We ran scalar-relativistic LDA on a two-atom system of uncharged H and Sn in free space (energies in the center-of-mass system, collision at zero impact parameter, lowest state found) (remark: not checked against measurements) and found that its distance of closest approach (at 1 eV) is 1.212 Å, its distance of closest approach (at 3 eV) is 1.134 Å, its distance of closest approach (at 10 eV) is 0.972 Å, its distance of closest approach (at 30 eV) is 0.762 Å, its distance of closest approach (at 100 eV) is 0.526 Å and its distance of closest approach (at 300 eV) is 0.3545 Å.

We ran scalar-relativistic Hartree-Fock on a two-atom system of uncharged Li and Ge in free space (energies in the center-of-mass system, collision at zero impact parameter, lowest state found) (remark: not checked against measurements) and found that its distance of closest approach (at 1 eV) is 1.721 Å, its distance of closest approach (at 3 eV) is 1.554 Å, its distance of closest approach (at 10 eV) is 1.242 Å, its distance of closest approach (at 30 eV) is 0.923 Å, its distance of closest approach (at 100 eV) is 0.658 Å and its distance of closest approach (at 300 eV) is 0.4516 Å.

We ran scalar-relativistic Hartree-Fock on a two-atom system of uncharged Li and F in free space (energies in the center-of-mass system, collision at zero impact parameter, lowest state found) (remark: not checked against measurements) and found that its distance of closest approach (at 1 eV) is 1.080 Å, its distance of closest approach (at 3 eV) is 1.026 Å, its distance of closest approach (at 10 eV) is 0.907 Å, its distance of closest approach (at 30 eV) is 0.735 Å, its distance of closest approach (at 100 eV) is 0.462 Å and its distance of closest approach (at 300 eV) is 0.2941 Å.

When a two-atom system of uncharged S and Re in free space (energies in the center-of-mass system, collision at zero impact parameter, lowest state found) is calculated with scalar-relativistic PBE0 (remark: not checked against measurements; lacks spin-orbit coupling, which matters here), the distance of closest approach (at 1 eV) is 1.661 Å, the distance of closest approach (at 3 eV) is 1.604 Å, the distance of closest approach (at 10 eV) is 1.476 Å, the distance of closest approach (at 30 eV) is 1.295 Å and the distance of closest approach (at 100 eV) is 1.047 Å.

We ran scalar-relativistic Hartree-Fock on a two-atom system of uncharged Ir and Pb in free space (energies in the center-of-mass system, collision at zero impact parameter, lowest state found) (remark: not checked against measurements) and found that its distance of closest approach (at 300 eV) is 1.053 Å, its distance of closest approach (at 1000 eV) is 0.798 Å and its distance of closest approach (at 3000 eV) is 0.599 Å.

We ran scalar-relativistic ωB97M-V on an isolated pair of neutral Ar and Rb atoms (lowest electronic state found, head-on collision, by centre-of-mass energy) (remark: not checked against measurements) and found that its distance of closest approach (at 1 eV) is 2.509 Å, its distance of closest approach (at 3 eV) is 2.190 Å, its distance of closest approach (at 10 eV) is 1.826 Å, its distance of closest approach (at 30 eV) is 1.473 Å, its distance of closest approach (at 100 eV) is 1.093 Å and its distance of closest approach (at 300 eV) is 0.805 Å.

When a two-atom system of uncharged Be and Nb in free space (energies in the center-of-mass system, collision at zero impact parameter, lowest state found) is calculated with scalar-relativistic ωB97M-V (remark: not checked against measurements), the distance of closest approach (at 1000 eV) is 0.3512 Å and the distance of closest approach (at 3000 eV) is 0.2084 Å.

When a two-atom system of uncharged Lu and W in free space (energies in the center-of-mass system, collision at zero impact parameter, lowest state found) is calculated with scalar-relativistic r²SCAN (remark: not checked against measurements), the distance of closest approach (at 300 eV) is 0.969 Å, the distance of closest approach (at 1000 eV) is 0.749 Å and the distance of closest approach (at 3000 eV) is 0.572 Å.

When a two-atom system of uncharged Y and Pd in free space (energies in the center-of-mass system, collision at zero impact parameter, lowest state found) is calculated with scalar-relativistic PBE0 (remark: not checked against measurements), the distance of closest approach (at 1000 eV) is 0.676 Å and the distance of closest approach (at 3000 eV) is 0.4778 Å.

We ran scalar-relativistic LDA on a two-atom system of uncharged O and P in free space (energies in the center-of-mass system, collision at zero impact parameter, lowest state found) (remark: not checked against measurements) and found that its distance of closest approach (at 1 eV) is 1.115 Å, its distance of closest approach (at 3 eV) is 1.089 Å, its distance of closest approach (at 10 eV) is 1.022 Å, its distance of closest approach (at 30 eV) is 0.909 Å, its distance of closest approach (at 100 eV) is 0.732 Å and its distance of closest approach (at 300 eV) is 0.510 Å.

When a two-atom system of uncharged Mn and Xe in free space (energies in the center-of-mass system, collision at zero impact parameter, lowest state found) is calculated with scalar-relativistic ωB97M-V (remark: not checked against measurements), the distance of closest approach (at 1 eV) is 2.617 Å, the distance of closest approach (at 3 eV) is 2.159 Å, the distance of closest approach (at 10 eV) is 1.769 Å, the distance of closest approach (at 30 eV) is 1.448 Å, the distance of closest approach (at 100 eV) is 1.131 Å and the distance of closest approach (at 300 eV) is 0.873 Å.

We ran scalar-relativistic LDA on a two-atom system of uncharged Be and Ni in free space (energies in the center-of-mass system, collision at zero impact parameter, lowest state found) (remark: not checked against measurements) and found that its distance of closest approach (at 1 eV) is 1.255 Å, its distance of closest approach (at 3 eV) is 1.180 Å, its distance of closest approach (at 10 eV) is 1.029 Å, its distance of closest approach (at 30 eV) is 0.850 Å, its distance of closest approach (at 100 eV) is 0.649 Å and its distance of closest approach (at 300 eV) is 0.4643 Å.

We ran scalar-relativistic CCSD(T) on a two-atom system of uncharged Fe and Mo in free space (energies in the center-of-mass system, collision at zero impact parameter, lowest state found) (remark: not checked against measurements; less sure, as one determinant describes the pair poorly) and found that its distance of closest approach (at 1 eV) is 1.674 Å, its distance of closest approach (at 3 eV) is 1.544 Å, its distance of closest approach (at 10 eV) is 1.386 Å, its distance of closest approach (at 30 eV) is 1.213 Å and its distance of closest approach (at 100 eV) is 0.995 Å.

We ran scalar-relativistic PBE0 on an isolated pair of neutral Ru and Rh atoms (lowest electronic state found, head-on collision, by centre-of-mass energy) (remark: not checked against measurements) and found that its distance of closest approach (at 1000 eV) is 0.689 Å and its distance of closest approach (at 3000 eV) is 0.4907 Å.

When an isolated pair of neutral Al and Cr atoms (lowest electronic state found, head-on collision, by centre-of-mass energy) is calculated with scalar-relativistic PBE0 (remark: not checked against measurements), the distance of closest approach (at 1000 eV) is 0.4325 Å and the distance of closest approach (at 3000 eV) is 0.2831 Å.

When an isolated pair of neutral Sb and La atoms (lowest electronic state found, head-on collision, by centre-of-mass energy) is calculated with scalar-relativistic CCSD(T) (remark: not checked against measurements), the distance of closest approach (at 1000 eV) is 0.746 Å and the distance of closest approach (at 3000 eV) is 0.536 Å.

When a two-atom system of uncharged Ba and W in free space (energies in the center-of-mass system, collision at zero impact parameter, lowest state found) is calculated with scalar-relativistic MP2 (remark: not checked against measurements; lacks spin-orbit coupling, which matters here), the distance of closest approach (at 10 eV) is 1.760 Å, the distance of closest approach (at 30 eV) is 1.544 Å and the distance of closest approach (at 100 eV) is 1.268 Å.

When an isolated pair of neutral He and Se atoms (lowest electronic state found, head-on collision, by centre-of-mass energy) is calculated with scalar-relativistic MP2 (remark: not checked against measurements), the distance of closest approach (at 1000 eV) is 0.2336 Å and the distance of closest approach (at 3000 eV) is 0.1336 Å.

We ran scalar-relativistic MP2 on a two-atom system of uncharged H and Ge in free space (energies in the center-of-mass system, collision at zero impact parameter, lowest state found) (remark: not checked against measurements) and found that its distance of closest approach (at 1 eV) is 1.091 Å, its distance of closest approach (at 3 eV) is 1.017 Å, its distance of closest approach (at 10 eV) is 0.866 Å, its distance of closest approach (at 30 eV) is 0.671 Å, its distance of closest approach (at 100 eV) is 0.4436 Å and its distance of closest approach (at 300 eV) is 0.2885 Å.

We ran scalar-relativistic CCSD(T) on a two-atom system of uncharged Cd and Hf in free space (energies in the center-of-mass system, collision at zero impact parameter, lowest state found) (remark: not checked against measurements; lacks spin-orbit coupling, which matters here) and found that its distance of closest approach (at 1 eV) is 2.352 Å, its distance of closest approach (at 3 eV) is 2.122 Å, its distance of closest approach (at 10 eV) is 1.818 Å, its distance of closest approach (at 30 eV) is 1.515 Å and its distance of closest approach (at 100 eV) is 1.212 Å.

When a two-atom system of uncharged O and Ag in free space (energies in the center-of-mass system, collision at zero impact parameter, lowest state found) is calculated with scalar-relativistic Hartree-Fock (remark: not checked against measurements), the distance of closest approach (at 1 eV) is 1.730 Å, the distance of closest approach (at 3 eV) is 1.590 Å, the distance of closest approach (at 10 eV) is 1.359 Å, the distance of closest approach (at 30 eV) is 1.124 Å, the distance of closest approach (at 100 eV) is 0.868 Å and the distance of closest approach (at 300 eV) is 0.656 Å.

When a two-atom system of uncharged Cr and Cu in free space (energies in the center-of-mass system, collision at zero impact parameter, lowest state found) is calculated with scalar-relativistic r²SCAN (remark: not checked against measurements), the distance of closest approach (at 1 eV) is 1.751 Å, the distance of closest approach (at 3 eV) is 1.629 Å, the distance of closest approach (at 10 eV) is 1.417 Å, the distance of closest approach (at 30 eV) is 1.191 Å, the distance of closest approach (at 100 eV) is 0.939 Å and the distance of closest approach (at 300 eV) is 0.720 Å.

We ran scalar-relativistic LDA on a two-atom system of uncharged C and Os in free space (energies in the center-of-mass system, collision at zero impact parameter, lowest state found) (remark: not checked against measurements; lacks spin-orbit coupling, which matters here) and found that its distance of closest approach (at 1 eV) is 1.245 Å, its distance of closest approach (at 3 eV) is 1.218 Å, its distance of closest approach (at 10 eV) is 1.143 Å, its distance of closest approach (at 30 eV) is 1.017 Å and its distance of closest approach (at 100 eV) is 0.830 Å.

When a two-atom system of uncharged P and Mn in free space (energies in the center-of-mass system, collision at zero impact parameter, lowest state found) is calculated with scalar-relativistic MP2 (remark: not checked against measurements), the distance of closest approach (at 1000 eV) is 0.4572 Å and the distance of closest approach (at 3000 eV) is 0.3015 Å.

When a two-atom system of uncharged K and Au in free space (energies in the center-of-mass system, collision at zero impact parameter, lowest state found) is calculated with scalar-relativistic Hartree-Fock (remark: not checked against measurements), the distance of closest approach (at 1 eV) is 2.210 Å, the distance of closest approach (at 3 eV) is 2.010 Å, the distance of closest approach (at 10 eV) is 1.704 Å, the distance of closest approach (at 30 eV) is 1.412 Å, the distance of closest approach (at 100 eV) is 1.109 Å and the distance of closest approach (at 300 eV) is 0.862 Å.

When a two-atom system of uncharged Ne and Sn in free space (energies in the center-of-mass system, collision at zero impact parameter, lowest state found) is calculated with scalar-relativistic CCSD(T) (remark: not checked against measurements), the distance of closest approach (at 1000 eV) is 0.4983 Å and the distance of closest approach (at 3000 eV) is 0.3285 Å.

When a two-atom system of uncharged Ru and Os in free space (energies in the center-of-mass system, collision at zero impact parameter, lowest state found) is calculated with scalar-relativistic CCSD(T) (remark: not checked against measurements; lacks spin-orbit coupling, which matters here), the distance of closest approach (at 1 eV) is 1.709 Å, the distance of closest approach (at 3 eV) is 1.657 Å, the distance of closest approach (at 10 eV) is 1.541 Å, the distance of closest approach (at 30 eV) is 1.381 Å and the distance of closest approach (at 100 eV) is 1.166 Å.

When a two-atom system of uncharged Al and Pd in free space (energies in the center-of-mass system, collision at zero impact parameter, lowest state found) is calculated with scalar-relativistic ωB97M-V (remark: not checked against measurements), the distance of closest approach (at 1 eV) is 1.693 Å, the distance of closest approach (at 3 eV) is 1.610 Å, the distance of closest approach (at 10 eV) is 1.443 Å, the distance of closest approach (at 30 eV) is 1.239 Å, the distance of closest approach (at 100 eV) is 0.995 Å and the distance of closest approach (at 300 eV) is 0.757 Å.

When a two-atom system of uncharged Si and Ti in free space (energies in the center-of-mass system, collision at zero impact parameter, lowest state found) is calculated with scalar-relativistic ωB97M-V (remark: not checked against measurements), the distance of closest approach (at 1 eV) is 1.743 Å, the distance of closest approach (at 3 eV) is 1.625 Å, the distance of closest approach (at 10 eV) is 1.419 Å, the distance of closest approach (at 30 eV) is 1.181 Å, the distance of closest approach (at 100 eV) is 0.927 Å and the distance of closest approach (at 300 eV) is 0.671 Å.

We ran scalar-relativistic LDA on a two-atom system of uncharged Br and Pb in free space (energies in the center-of-mass system, collision at zero impact parameter, lowest state found) (remark: not checked against measurements) and found that its distance of closest approach (at 300 eV) is 0.961 Å, its distance of closest approach (at 1000 eV) is 0.713 Å and its distance of closest approach (at 3000 eV) is 0.519 Å.

When an isolated pair of neutral Ti and Zn atoms (lowest electronic state found, head-on collision, by centre-of-mass energy) is calculated with scalar-relativistic Hartree-Fock (remark: not checked against measurements), the distance of closest approach (at 3 eV) is 2.041 Å, the distance of closest approach (at 10 eV) is 1.612 Å, the distance of closest approach (at 30 eV) is 1.282 Å, the distance of closest approach (at 100 eV) is 0.974 Å, the distance of closest approach (at 300 eV) is 0.729 Å and the distance of closest approach (at 1000 eV) is 0.521 Å.

When a two-atom system of uncharged B and W in free space (energies in the center-of-mass system, collision at zero impact parameter, lowest state found) is calculated with scalar-relativistic CCSD(T) (remark: not checked against measurements; lacks spin-orbit coupling, which matters here), the distance of closest approach (at 1 eV) is 1.464 Å, the distance of closest approach (at 3 eV) is 1.392 Å, the distance of closest approach (at 10 eV) is 1.248 Å, the distance of closest approach (at 30 eV) is 1.053 Å, the distance of closest approach (at 100 eV) is 0.820 Å and the distance of closest approach (at 300 eV) is 0.614 Å.